formula; space group; case; functional; remark; result
galena (PbS); Fm-3m; (311) surface; r2SCAN; -; specific surface energy 0.3 J m⁻²
FeHfSi2; Immm; -; r2SCAN; -; "elongation of the equilibrium crystal habit 1.1; particle flatness (Wulff model) 1.04; area fraction of the dominant facet family in the Wulff shape 19.3 %; weighted surface energy of the Wulff shape 2.02 J m⁻²; formation energy E_f of 5 nm NPs -0.356 eV per atom"
Sc3Bi2Te; P63/mmc; -; r2SCAN; -; "shear modulus 38 GPa; elastic modulus (E) 95 GPa"
rock-salt titanium nitride (100); Fm-3m; sites: 1; RPA, on RPBE's structures; -; ΔE_H* (RPA) 0.29 eV
HfPt2Si; Cmcm; -; PBEsol; -; "shear modulus 89 GPa; elastic modulus (E) 236 GPa"
Zn4Cd8Mg4OTe15; P1; -; HSEsol; -; computed bandgap 1.3 eV
AgErS2 (100); I4_1md; -; r2SCAN+rVV10; "a learned potential puts a cut that couldn't be used 0.08 J/m² lower; 4f levels left out"; "electron affinity Eea calculated with a semilocal XC functional 3.00 eV; ionization potential (semilocal DFT) 4.29 eV"
Zn2Si2As3P; C2; -; the study of doping limits (r2SCAN, against HSE06's band edges); -; "n-type doping limit below the conduction band minimum 0.32 eV; EF − EV at the p-type doping limit -0.28 eV"
TlBiTe2 (thallium bismuth telluride); R-3m; -; HSE06+D3; -; average volume per atom 33 Å³/atom
Al3Cu2Eu; P6/mmm; -; r2SCAN; -; bulk modulus B0 90 GPa
Hf2Ta2C3; C2/m; (31-1) surface; r2SCAN; on (31−1), next to Ta; "Ea(H2* dissociation, r2SCAN) 0.10 eV; r2SCAN transition-state energy for H2 dissociation -0.16 eV"
In4As3Se (210); Pm-3m; -; r2SCAN+rVV10; -; specific surface energy 0.7 J m⁻²
AlNaP2S6; Fdd2; -; r2SCAN+rVV10; -; enthalpy of formation -0.8 eV per atom
CdCs2Te2; Ibam; point defect v(Te)⁰; r2SCAN+rVV10; -; total magnetic moment change ΔM upon vacancy formation 0.00 Bohr magnetons
RaGe2O5; Cmce; -; HSE06; -; computed bandgap 3.8 eV
Ru2SeS3; P21; -; r2SCAN; -; magnetization M 0.0 μ_B/atom
BaTiO3; Amm2; -; r2SCAN; -; "ΔG(*OH) 0.85 eV; overpotential for water oxidation to O₂ 0.61 V; ΔG(OH* → O*) 1.84 eV; absolute difference between 1.6 eV and the free energy change of the OH-to-O step 0.24 eV"
half-Heusler RhThSb; -; -; r2SCAN; -; average volume per atom 25 Å³/atom
Hg2MgTe3; Cc; -; r2SCAN; -; electronic contribution to the dielectric constant from r2SCAN 9.28
Ni14CrGe; P4/mmm; -; r2SCAN; -; enthalpy of formation 0.0 eV per atom
Ni2LiP2 (102); I4/mmm; spin polarisation off; r2SCAN; -; specific surface energy 1.0 J m⁻²
GaCuNdSrO5; Cm; -; r2SCAN; 4f moments left out; "maximum local magnetic moment 0.51 Bohr magnetons; magnetic polarization J 0.00 T; energy change from FM to the most stable non-FM ordering -91 meV per magnetic atom"
Sr3Al2O6 (tristrontium aluminate); R-3c; -; r2SCAN; -; average volume per atom 15 Å³/atom
Sc4Sr3O9; R3; -; r2SCAN; -; "volumetric mass density 4.45 g/cm^3; signed distance to the hull of all other phases (positive above) 39 meV atom⁻¹; energy of cohesion 6.47 eV per atom"